Q: What does ωB97M-V/SMD//B3LYP-D4 give for Si-N bond breaking by OH⁻(aq) in SiCN modeled as a Si(CH3)(OH)2-NHSiH3 cluster (3 further explicit waters, etchant at 1 mol/L, associative path) (remark: this method missed its lab check; ωB97M-V's Si-N barriers are far below those from measured etch rates)?
A: The gas-phase electronic part of the Gibbs energy barrier at 25 °C is -65.5 kJ/mol, the continuum solvation part of the Gibbs energy barrier at 25 °C is 53.7 kJ/mol, the zero-point part of the Gibbs energy barrier at 25 °C is 14.6 kJ/mol, the thermal enthalpy part of the Gibbs energy barrier at 25 °C is -7.5 kJ/mol and the entropic (-TΔS) part of the Gibbs energy barrier at 25 °C is 72.4 kJ/mol.

Task: estimate the ωB97M-V/SMD//B3LYP-D4 result for Si–N bond cleavage by F⁻ in the silicon nitride cluster model Si(NH2)3-NHSi(OH)3 in aqueous solution (3 further explicit waters, etchant at 1 mol/L, associative path) (remark: this method missed its lab check; ωB97M-V's Si-N barriers are far below those from measured etch rates).
Answer: gas-phase electronic part of the Gibbs energy barrier at 25 °C -83.8 kJ/mol, continuum solvation part of the Gibbs energy barrier at 25 °C 57.1 kJ/mol, zero-point part of the Gibbs energy barrier at 25 °C 14.4 kJ/mol, thermal enthalpy part of the Gibbs energy barrier at 25 °C -5.5 kJ/mol and entropic (-TΔS) part of the Gibbs energy barrier at 25 °C 67.8 kJ/mol

Q: What does ωB97M-V/SMD//B3LYP-D4 give for the Si–N bond-breaking reaction between NH3 and Si(NH2)2F-NHSiH3 (silicon nitride in the cluster approximation) under aqueous conditions (3 further explicit waters, etchant at 1 mol/L, associative path) (remark: this method missed its lab check; probably overstates the barrier, as another protonated group would leave first; ωB97M-V's Si-N barriers are far below those from measured etch rates)?
A: The gas-phase electronic part of the Gibbs energy barrier at 25 °C is 102.6 kJ/mol, the continuum solvation part of the Gibbs energy barrier at 25 °C is -23.9 kJ/mol, the zero-point part of the Gibbs energy barrier at 25 °C is 3.9 kJ/mol, the thermal enthalpy part of the Gibbs energy barrier at 25 °C is -5.9 kJ/mol and the entropic (-TΔS) part of the Gibbs energy barrier at 25 °C is 13.4 kJ/mol.

Task: estimate the ωB97M-V/SMD//B3LYP-D4 result for Si–O bond cleavage in Si(OSiH3)(OH)2-OSiH3 (SiO2 cluster model) by HF with H3PO4 in aqueous solution (3 further explicit waters, etchant at 1 mol/L, its parts already together, associative path) (remark: this method missed its lab check).
Answer: gas-phase electronic part of the Gibbs energy barrier at 25 °C -54.3 kJ/mol, continuum solvation part of the Gibbs energy barrier at 25 °C 37.9 kJ/mol, zero-point part of the Gibbs energy barrier at 25 °C 13.0 kJ/mol, thermal enthalpy part of the Gibbs energy barrier at 25 °C -4.1 kJ/mol and entropic (-TΔS) part of the Gibbs energy barrier at 25 °C 68.1 kJ/mol

Q: What does ωB97M-V/SMD//B3LYP-D4 give for the aqueous oxidation of the Si-H bond of Si-H on the dimer of a nine-atom cage cut from Si(100) and capped with H (a cluster model of silicon) by H2O2 (3 further explicit waters, etchant at 1 mol/L, multistep oxidation) (remark: this method missed its lab check)?
A: The gas-phase electronic part of the Gibbs energy barrier at 25 °C is 62.4 kJ/mol, the continuum solvation part of the Gibbs energy barrier at 25 °C is 32.5 kJ/mol, the zero-point part of the Gibbs energy barrier at 25 °C is -5.4 kJ/mol, the thermal enthalpy part of the Gibbs energy barrier at 25 °C is 2.2 kJ/mol and the entropic (-TΔS) part of the Gibbs energy barrier at 25 °C is 47.8 kJ/mol.

Q: What does ωB97M-V/SMD//B3LYP-D4 give for the wet-etch step in which aqueous F⁻ breaks the Ge-O bond of the GeO2 cluster model Ge(OH)3-OGe(OH)3 (3 further explicit waters, etchant at 1 mol/L, associative path) (remark: this method missed its lab check)?
A: The gas-phase electronic part of the Gibbs energy barrier at 25 °C is 32.4 kJ/mol, the continuum solvation part of the Gibbs energy barrier at 25 °C is 19.7 kJ/mol, the zero-point part of the Gibbs energy barrier at 25 °C is 1.0 kJ/mol, the thermal enthalpy part of the Gibbs energy barrier at 25 °C is -4.8 kJ/mol and the entropic (-TΔS) part of the Gibbs energy barrier at 25 °C is 11.6 kJ/mol.

Q: What does ωB97M-V/SMD//B3LYP-D4 give for the H3PO4-promoted aqueous-phase hydrolysis of the Si-Ge linkage in the Si(GeH3)(OH)2-GeH3 cluster representing SiGe (3 further explicit waters, etchant at 1 mol/L, associative path) (remark: this method missed its lab check; ωB97M-V's barriers for Ge and SiGe are far above those from measured etch rates)?
A: The gas-phase electronic part of the Gibbs energy barrier at 25 °C is 2.5 kJ/mol, the continuum solvation part of the Gibbs energy barrier at 25 °C is 19.3 kJ/mol, the zero-point part of the Gibbs energy barrier at 25 °C is 4.2 kJ/mol, the thermal enthalpy part of the Gibbs energy barrier at 25 °C is -3.4 kJ/mol and the entropic (-TΔS) part of the Gibbs energy barrier at 25 °C is 63.4 kJ/mol.

Task: estimate the ωB97M-V/SMD//B3LYP-D4 result for Si–Si bond oxidation in Si(SiH3)2(OH)-SiH3 (Si cluster model) by aqueous HO2⁻ (2 further explicit waters, etchant at 1 mol/L, multistep oxidation) (remark: this method missed its lab check).
Answer: gas-phase electronic part of the Gibbs energy barrier at 25 °C 18.0 kJ/mol, continuum solvation part of the Gibbs energy barrier at 25 °C 7.0 kJ/mol, zero-point part of the Gibbs energy barrier at 25 °C -3.0 kJ/mol, thermal enthalpy part of the Gibbs energy barrier at 25 °C 0.2 kJ/mol and entropic (-TΔS) part of the Gibbs energy barrier at 25 °C -0.2 kJ/mol

Task: estimate the ωB97M-V/SMD//B3LYP-D4 result for Si-N bond breaking in silicon nitride (modeled by the cluster Si(OH)3-NH2) by an aqueous etchant of HF plus HCl (3 further explicit waters, etchant at 1 mol/L, its parts already together, associative path) (remark: this method missed its lab check; ωB97M-V's Si-N barriers are far below those from measured etch rates).
Answer: gas-phase electronic part of the Gibbs energy barrier at 25 °C -3.0 kJ/mol, continuum solvation part of the Gibbs energy barrier at 25 °C 31.6 kJ/mol, zero-point part of the Gibbs energy barrier at 25 °C -9.3 kJ/mol, thermal enthalpy part of the Gibbs energy barrier at 25 °C 0.5 kJ/mol and entropic (-TΔS) part of the Gibbs energy barrier at 25 °C -1.2 kJ/mol

Q: What does ωB97M-V/SMD//B3LYP-D4 give for aqueous Ge–N bond cleavage by HF and H3O⁺ in the Ge(OH)3-NHGe(OH)3 cluster model of an oxidized germanium nitride surface (3 further explicit waters, etchant at 1 mol/L, its parts already together, associative path) (remark: this method missed its lab check)?
A: The gas-phase electronic part of the Gibbs energy barrier at 25 °C is 35.7 kJ/mol, the continuum solvation part of the Gibbs energy barrier at 25 °C is 5.4 kJ/mol, the zero-point part of the Gibbs energy barrier at 25 °C is -7.6 kJ/mol, the thermal enthalpy part of the Gibbs energy barrier at 25 °C is 0.0 kJ/mol and the entropic (-TΔS) part of the Gibbs energy barrier at 25 °C is -0.4 kJ/mol.

Task: estimate the ωB97M-V/SMD//B3LYP-D4 result for the aqueous cleavage of the Ga-N bond of [Ga(OH)3-NH2]⁻ (a cluster model of GaN in an alkali) by F⁻ (3 further explicit waters, etchant at 1 mol/L, a path on which the metal first binds the new group) (remark: this method missed its lab check; continuum solvation is poor at so high a charge; the metal has fewer neighbors than in many solids, so may react far more easily than its film; the metal may hold too few waters; ωB97M-V's barriers on metals are below measured ones).
Answer: gas-phase electronic part of the Gibbs energy barrier at 25 °C 230.6 kJ/mol, continuum solvation part of the Gibbs energy barrier at 25 °C -261.5 kJ/mol, zero-point part of the Gibbs energy barrier at 25 °C 17.3 kJ/mol, thermal enthalpy part of the Gibbs energy barrier at 25 °C -7.6 kJ/mol and entropic (-TΔS) part of the Gibbs energy barrier at 25 °C 68.7 kJ/mol

Q: What does ωB97M-V/SMD//B3LYP-D4 give for the aqueous oxidation of the Ge-Ge bond of Ge(GeH3)(SiH3)(OH)-GeH3 (a cluster model of SiGe) by peracetic acid (3 further explicit waters, etchant at 1 mol/L, one-step oxidation) (remark: this method missed its lab check; B3LYP-D4 and ωB97M-V disagree, so the saddle may be misplaced; probably too high, as this functional overestimates saddles with a long O-O bond; ωB97M-V's barriers for Ge and SiGe are far above those from measured etch rates)?
A: The gas-phase electronic part of the Gibbs energy barrier at 25 °C is 59.4 kJ/mol, the continuum solvation part of the Gibbs energy barrier at 25 °C is 12.8 kJ/mol, the zero-point part of the Gibbs energy barrier at 25 °C is 2.5 kJ/mol, the thermal enthalpy part of the Gibbs energy barrier at 25 °C is 0.3 kJ/mol and the entropic (-TΔS) part of the Gibbs energy barrier at 25 °C is 56.6 kJ/mol.

Task: estimate the ωB97M-V/SMD//B3LYP-D4 result for the reaction in water of the OH⁻ anion with the silicon nitride model compound Si(NHSiH3)2(OH)-NHSiH3 to break the Si–N bond (3 further explicit waters, etchant at 1 mol/L, associative path) (remark: this method missed its lab check; ωB97M-V's Si-N barriers are far below those from measured etch rates).
Answer: gas-phase electronic part of the Gibbs energy barrier at 25 °C 42.4 kJ/mol, continuum solvation part of the Gibbs energy barrier at 25 °C 2.1 kJ/mol, zero-point part of the Gibbs energy barrier at 25 °C 0.0 kJ/mol, thermal enthalpy part of the Gibbs energy barrier at 25 °C -8.1 kJ/mol and entropic (-TΔS) part of the Gibbs energy barrier at 25 °C 22.3 kJ/mol

Q: What does ωB97M-V/SMD//B3LYP-D4 give for the reaction in water of the H2F3⁻ anion with the silicon nitride model compound Si(NHSiH3)2(OH)-NHSiH3 to break the Si–N bond (3 further explicit waters, etchant at 1 mol/L, associative path) (remark: this method missed its lab check; ωB97M-V's Si-N barriers are far below those from measured etch rates)?
A: The gas-phase electronic part of the Gibbs energy barrier at 25 °C is -50.7 kJ/mol, the continuum solvation part of the Gibbs energy barrier at 25 °C is 12.9 kJ/mol, the zero-point part of the Gibbs energy barrier at 25 °C is 18.0 kJ/mol, the thermal enthalpy part of the Gibbs energy barrier at 25 °C is 0.4 kJ/mol and the entropic (-TΔS) part of the Gibbs energy barrier at 25 °C is 57.1 kJ/mol.

Q: What does ωB97M-V/SMD//B3LYP-D4 give for Ge–O bond cleavage in Ge(OH)3-OGe(OH)3 (GeO2 cluster model) by HO2⁻ in aqueous solution with the anion's O–O bond left intact (3 further explicit waters, etchant at 1 mol/L, associative path) (remark: this method missed its lab check)?
A: The gas-phase electronic part of the Gibbs energy barrier at 25 °C is 33.6 kJ/mol, the continuum solvation part of the Gibbs energy barrier at 25 °C is 10.4 kJ/mol, the zero-point part of the Gibbs energy barrier at 25 °C is -0.9 kJ/mol, the thermal enthalpy part of the Gibbs energy barrier at 25 °C is -3.5 kJ/mol and the entropic (-TΔS) part of the Gibbs energy barrier at 25 °C is 6.5 kJ/mol.

Q: What does ωB97M-V/SMD//B3LYP-D4 give for the Ga(OH)2(H2O)-PH2 + HO2⁻ reaction in aqueous solution (Ga–P bond oxidation, GaP cluster model) (3 further explicit waters, etchant at 1 mol/L, multistep oxidation) (remark: this method missed its lab check; B3LYP-D4 and ωB97M-V disagree, so the saddle may be misplaced; probably too high, as this functional overestimates saddles with a long O-O bond; the metal has fewer neighbors than in many solids, so may react far more easily than its film; the metal may hold too few waters; ωB97M-V's barriers on metals are below measured ones)?
A: The gas-phase electronic part of the Gibbs energy barrier at 25 °C is 145.2 kJ/mol, the continuum solvation part of the Gibbs energy barrier at 25 °C is -23.6 kJ/mol, the zero-point part of the Gibbs energy barrier at 25 °C is -11.5 kJ/mol, the thermal enthalpy part of the Gibbs energy barrier at 25 °C is 2.9 kJ/mol and the entropic (-TΔS) part of the Gibbs energy barrier at 25 °C is -6.2 kJ/mol.

Q: What does ωB97M-V/SMD//B3LYP-D4 give for Ge–O bond cleavage in Ge(OH)3-OSi(OH)3 (a cluster model of SiGe oxide) by aqueous OH⁻ (3 further explicit waters, etchant at 1 mol/L, associative path) (remark: this method missed its lab check)?
A: The gas-phase electronic part of the Gibbs energy barrier at 25 °C is 20.2 kJ/mol, the continuum solvation part of the Gibbs energy barrier at 25 °C is 12.1 kJ/mol, the zero-point part of the Gibbs energy barrier at 25 °C is -1.8 kJ/mol, the thermal enthalpy part of the Gibbs energy barrier at 25 °C is -2.1 kJ/mol and the entropic (-TΔS) part of the Gibbs energy barrier at 25 °C is 3.0 kJ/mol.

Q: What does ωB97M-V/SMD//B3LYP-D4 give for the aqueous reaction between HF and Si(OH)2F-CH2SiH3 (a cluster analogue of SiC or SiCO) that breaks the Si–C linkage (3 further explicit waters, etchant at 1 mol/L, direct path with no adduct) (remark: this method missed its lab check)?
A: The gas-phase electronic part of the Gibbs energy barrier at 25 °C is 121.9 kJ/mol, the continuum solvation part of the Gibbs energy barrier at 25 °C is -23.8 kJ/mol, the zero-point part of the Gibbs energy barrier at 25 °C is 3.2 kJ/mol, the thermal enthalpy part of the Gibbs energy barrier at 25 °C is 0.3 kJ/mol and the entropic (-TΔS) part of the Gibbs energy barrier at 25 °C is 51.0 kJ/mol.

Task: estimate the ωB97M-V/SMD//B3LYP-D4 result for the aqueous Ge(OH)3-OSi(OH)3 + H3PO4 reaction (Ge–O cleavage, SiGe oxide cluster model) (3 further explicit waters, etchant at 1 mol/L, associative path) (remark: this method missed its lab check).
Answer: gas-phase electronic part of the Gibbs energy barrier at 25 °C -140.3 kJ/mol, continuum solvation part of the Gibbs energy barrier at 25 °C 110.3 kJ/mol, zero-point part of the Gibbs energy barrier at 25 °C 4.0 kJ/mol, thermal enthalpy part of the Gibbs energy barrier at 25 °C -7.1 kJ/mol and entropic (-TΔS) part of the Gibbs energy barrier at 25 °C 74.1 kJ/mol

Q: What does ωB97M-V/SMD//B3LYP-D4 give for the aqueous cleavage of the Si-N bond of Si(NH2)2(OH)-NHSiH3 (a cluster model of silicon nitride) by NH2OH (by its O) (3 further explicit waters, etchant at 1 mol/L, associative path) (remark: this method missed its lab check; probably overstates the barrier, as another protonated group would leave first; ωB97M-V's Si-N barriers are far below those from measured etch rates)?
A: The gas-phase electronic part of the Gibbs energy barrier at 25 °C is 79.4 kJ/mol, the continuum solvation part of the Gibbs energy barrier at 25 °C is -6.8 kJ/mol, the zero-point part of the Gibbs energy barrier at 25 °C is -10.4 kJ/mol, the thermal enthalpy part of the Gibbs energy barrier at 25 °C is -2.4 kJ/mol and the entropic (-TΔS) part of the Gibbs energy barrier at 25 °C is 3.5 kJ/mol.

Q: What does ωB97M-V/SMD//B3LYP-D4 give for H3O⁺-mediated Ga–O bond hydrolysis in GaF2(H2O)–OGa(OH)2(H2O) (Ga2O3 cluster model) in aqueous solution (3 further explicit waters, etchant at 1 mol/L, hydrolysis) (remark: this method missed its lab check; the metal has fewer neighbors than in many solids, so may react far more easily than its film; the metal may hold too few waters; ωB97M-V's barriers on metals are below measured ones; forms with a further bridge, which can be much lower, were left out)?
A: The gas-phase electronic part of the Gibbs energy barrier at 25 °C is 51.5 kJ/mol, the continuum solvation part of the Gibbs energy barrier at 25 °C is -12.3 kJ/mol, the zero-point part of the Gibbs energy barrier at 25 °C is -0.7 kJ/mol, the thermal enthalpy part of the Gibbs energy barrier at 25 °C is -4.0 kJ/mol and the entropic (-TΔS) part of the Gibbs energy barrier at 25 °C is 7.2 kJ/mol.

Q: What does ωB97M-V/SMD//B3LYP-D4 give for the wet-etch step in which aqueous OH⁻ breaks the Ge-Si bond of Ge(OSiH3)3-SiH3 (cluster model for SiGe with native oxide on top) (3 further explicit waters, etchant at 1 mol/L, associative path) (remark: this method missed its lab check; ωB97M-V's barriers for Ge and SiGe are far above those from measured etch rates)?
A: The gas-phase electronic part of the Gibbs energy barrier at 25 °C is 128.8 kJ/mol, the continuum solvation part of the Gibbs energy barrier at 25 °C is -4.5 kJ/mol, the zero-point part of the Gibbs energy barrier at 25 °C is -11.2 kJ/mol, the thermal enthalpy part of the Gibbs energy barrier at 25 °C is 2.6 kJ/mol and the entropic (-TΔS) part of the Gibbs energy barrier at 25 °C is -9.2 kJ/mol.

Task: estimate the ωB97M-V/SMD//B3LYP-D4 result for the aqueous cleavage of the Si-C bond of Si(OH)3-CH=CH2 (a cluster model of a low-k film, as made or after a plasma) by HF (3 further explicit waters, etchant at 1 mol/L, associative path) (remark: this method missed its lab check).
Answer: gas-phase electronic part of the Gibbs energy barrier at 25 °C 81.1 kJ/mol, continuum solvation part of the Gibbs energy barrier at 25 °C -6.9 kJ/mol, zero-point part of the Gibbs energy barrier at 25 °C 6.7 kJ/mol, thermal enthalpy part of the Gibbs energy barrier at 25 °C -3.6 kJ/mol and entropic (-TΔS) part of the Gibbs energy barrier at 25 °C 58.5 kJ/mol

Task: estimate the ωB97M-V/SMD//B3LYP-D4 result for the SiON wet-etch step in which H3PO4 cleaves the Si-N bond of the model cluster Si(OSiH3)2(OH)-NHSiH3 in water (3 further explicit waters, etchant at 1 mol/L, associative path) (remark: this method missed its lab check; ωB97M-V's Si-N barriers are far below those from measured etch rates).
Answer: gas-phase electronic part of the Gibbs energy barrier at 25 °C -66.5 kJ/mol, continuum solvation part of the Gibbs energy barrier at 25 °C 30.8 kJ/mol, zero-point part of the Gibbs energy barrier at 25 °C 14.1 kJ/mol, thermal enthalpy part of the Gibbs energy barrier at 25 °C -2.6 kJ/mol and entropic (-TΔS) part of the Gibbs energy barrier at 25 °C 63.8 kJ/mol